First-principles data

| crystal | symmetry | system | method | enthalpy of formation [eV per atom] |
|---|---|---|---|---|
| Y5Th3O13 | R-3 | - | BEEF-vdW | -3.6 |
| triclinic Ag16Cd7PdGe8S32 | P1 | NSP calculation | r2SCANh | -0.4 |